## Ni<sub>2</sub>RhSi<sub>6</sub> (space group I4/mmm, tetragonal)
r2SCAN results
net magnetic moment: 0.0 μB per atom

## NaCa<sub>2</sub>NiCl<sub>3</sub> (space group P4/mmm, tetragonal)
r²SCANh results
volume: 25 Å³ per atom

## HfZn (space group Pm-3m, cubic)
PBEsol results
volume: 17 Å³ per atom

## LiYTe<sub>5</sub> (space group Cmcm, orthorhombic)
r2SCAN results
density: 4.82 g/cm³
energy above competing phases: 58 meV/atom
cohesive energy: 3.26 eV/atom
states at Fermi level: 0.01 per eV per atom

## ScZr<sub>3</sub>C<sub>2</sub> (space group P2/m, monoclinic)
r2SCAN results
density: 5.44 g/cm³
energy above competing phases: 45 meV/atom
cohesive energy: 6.75 eV/atom
states at Fermi level: 0.47 per eV per atom

## Mg<sub>2</sub>HgZnTe<sub>4</sub> (space group I-42m, tetragonal), face: (0 0 1)
r²SCAN+rVV10 results
mean surface energy of the equilibrium shape: 0.39 J/m²
share of the equilibrium shape on its main form of face: 50 %
flatness of the equilibrium shape: 1.17
elongation of the equilibrium shape: 1
sphericity of the equilibrium shape: 0.91
formation energy of a 5 nm particle: -0.570 eV per atom

## MnRh2Ga2Al2 (space group P4mm)
r2SCAN results
density: 7.21 g/cm³
energy above competing phases: 141 meV/atom
cohesive energy: 4.46 eV/atom
states at Fermi level: 0.30 per eV per atom

## skutterudite Sn<sub>3</sub>Ir<sub>2</sub>Te<sub>3</sub>
r²SCAN+rVV10 results
net magnetic moment: 0.0 μB per atom